Crystal & System & Theory & Remark & Result \\
\hline
bare (110)-oriented tungsten surface & ordered monolayer of the phosphonic acid C10H6F17O3P (R-PO(OH)2 → RPO3* + H2, R = 1H,1H,2H,2H-perfluorodecyl), coverage 3.54 molecules nm⁻², 1 per surface cell & r2SCAN+rVV10 on rev-vdW-DF2 geometries & this kind of calculation missed its lab check; such changes were mostly too negative & work function change upon coating 0.21 eV \\
bare anatase TiO2(101) slab & ordered monolayer of the sulfonic acid C18H38O3S (R-SO3H → RSO3* + H*, R = octadecyl, H* on a surface anion), coverage 5.17 molecules nm⁻², 2 per surface cell & optB88-vdW on rev-vdW-DF2 geometries & this kind of calculation missed its lab check; such changes were mostly too negative & Φ_coated − Φ_uncoated (step in E_vac at zero band bending) -0.88 eV \\
bare TiN(100) surface & ordered monolayer of the phosphonic acid C2H7O3P (R-PO(OH)2 → RPO3H* + ½ H2, R = ethyl), coverage 4.48 molecules nm⁻², 2 per surface cell & rev-vdW-DF2 & this kind of calculation missed its lab check; such changes were mostly too negative & work function change upon coating 0.39 eV \\
bare (100)-oriented copper surface & ordered monolayer of the phosphonic acid C6H7O3P (R-PO(OH)2 → RPO3* + H2, R = phenyl), coverage 5.26 molecules nm⁻², 2 per surface cell & r2SCAN+rVV10 on rev-vdW-DF2 geometries & this kind of calculation missed its lab check; such changes were mostly too negative & work function change upon coating 0.02 eV \\
clean α-Al2O3(0001) surface & ordered monolayer of the phosphonic acid C8H19O3P (R-PO(OH)2 → RPO3H* + H*, R = octyl, H* on a surface anion), coverage 2.56 molecules nm⁻², 1 per surface cell & optB88-vdW on rev-vdW-DF2 geometries & this kind of calculation missed its lab check; such changes were mostly too negative; protons moved, so the layer isn't quite the equation's product; includes a rearrangement of the surface & Φ_coated − Φ_uncoated (step in E_vac at zero band bending) -0.37 eV \\
(0001) plane of low quartz (α-SiO2) with a silanol number of 9.7 OH/nm² (all geminal) & ordered monolayer of the silanetriol C12H25F3O3Si (O-H* + R-Si(OH)3 → O-Si(OH)2R* + H2O, R = 12,12,12-trifluorododecyl), coverage 4.87 molecules nm⁻², 1 per surface cell & rev-vdW-DF2 & this kind of calculation missed its lab check; such changes were mostly too negative; the silanes aren't cross-linked; includes a rearrangement of the surface & Φ_coated − Φ_uncoated (step in E_vac at zero band bending) 0.38 eV \\
bare rutile SnO2(110) & ordered monolayer of the phosphonic acid C18H39O3P (R-PO(OH)2 → RPO3H* + H*, R = octadecyl, H* on a surface anion), coverage 2.33 molecules nm⁻², 1 per surface cell & rev-vdW-DF2 & this kind of calculation missed its lab check; sensitive to the slab's thickness; such changes were mostly too negative; protons moved, so the layer isn't quite the equation's product & Φ_coated − Φ_uncoated (step in E_vac at zero band bending) -1.22 eV \\
bare (111)-oriented platinum surface & ordered monolayer of the thiol C11H24S (R-SH → RS* + ½ H2, R = undecyl), coverage 5 molecules nm⁻², 1 per surface cell & BEEF-vdW on rev-vdW-DF2 geometries & this kind of calculation missed its lab check; such changes were mostly too negative & work function change upon coating -2.21 eV \\
bare (110)-oriented tantalum surface & ordered monolayer of the carboxylic acid C9H18O2 (R-COOH → RCOO* + ½ H2, R = octyl), coverage 4.35 molecules nm⁻², 1 per surface cell & rev-vdW-DF2 & this kind of calculation missed its lab check; such changes were mostly too negative; a carboxylate has bent over, and binds through its carbon too & work function change upon coating -1.61 eV \\
bare (0001)-oriented ruthenium surface & ordered monolayer of the phosphonic acid C2H7O3P (R-PO(OH)2 → RPO3H* + ½ H2, R = ethyl), coverage 3.17 molecules nm⁻², 1 per surface cell & rev-vdW-DF2 & this kind of calculation missed its lab check; such changes were mostly too negative & work function change upon coating -2.34 eV \\
bare (0001)-oriented cobalt surface & ordered monolayer of the amine C6H7N (R-NH2 → RNH2*, R = phenyl), coverage 3.81 molecules nm⁻², 2 per surface cell & rev-vdW-DF2 & this kind of calculation missed its lab check; such changes were mostly too negative & work function change upon coating -2.09 eV \\
bare (-111) surface of the monoclinic polymorph of HfO2 & ordered monolayer of the thiol C8H18S (R-SH → RS* + H*, R = octyl, H* on a surface anion), coverage 4.58 molecules nm⁻², 2 per surface cell & optB88-vdW on rev-vdW-DF2 geometries & this kind of calculation missed its lab check; such changes were mostly too negative; protons moved, so the layer isn't quite the equation's product & Φ_coated − Φ_uncoated (step in E_vac at zero band bending) -0.72 eV \\
bare monoclinic WO3(001) & ordered monolayer of the carboxylic acid C19H38O2 (R-COOH → RCOO* + H*, R = octadecyl, H* on a surface anion), 3.69 molecules per nm², 2 per cell & optB88-vdW on rev-vdW-DF2 geometries & this kind of calculation missed its lab check; such changes were mostly too negative; protons moved, so the layer isn't quite the equation's product & Φ_coated − Φ_uncoated (step in E_vac at zero band bending) -1.92 eV \\
Si(100)-(2×1), with one H on each dimer atom & ordered monolayer of the alkene C6H12 (Si-H* + R-CH=CH2 → Si-CH2CH2R*, R = butyl), 3.38 molecules per nm², 2 per cell & BEEF-vdW on rev-vdW-DF2 geometries & this kind of calculation missed its lab check; such changes were mostly too negative & Φ_coated − Φ_uncoated (step in E_vac at zero band bending) -0.70 eV \\
bare Cu2O(111) surface & ordered monolayer of C6H6O (R-OH → RO* + H*, R = phenyl, H* on a surface anion), coverage 4.84 molecules nm⁻², 3 per surface cell & optB88-vdW on rev-vdW-DF2 geometries & this kind of calculation missed its lab check; such changes were mostly too negative; a non-stoichiometric surface may be more stable; not every molecule is bonded to the surface; protons moved, so the layer isn't quite the equation's product; includes a rearrangement of the surface & Φ_coated − Φ_uncoated (step in E_vac at zero band bending) -0.37 eV \\
bare (110)-oriented molybdenum surface & ordered monolayer of the phosphonic acid C12H27O3P (R-PO(OH)2 → RPO3* + H2, R = dodecyl), coverage 4.77 molecules nm⁻², 1 per surface cell & r2SCAN+rVV10 on rev-vdW-DF2 geometries & this kind of calculation missed its lab check; such changes were mostly too negative & work function change upon coating -1.28 eV \\
bare Ag(111) & ordered monolayer of the carboxylic acid C13H26O2 (R-COOH → RCOO* + ½ H2, R = dodecyl), 4.63 molecules per nm², 1 per cell & rev-vdW-DF2 & this kind of calculation missed its lab check; such changes were mostly too negative & work function change upon coating -0.62 eV \\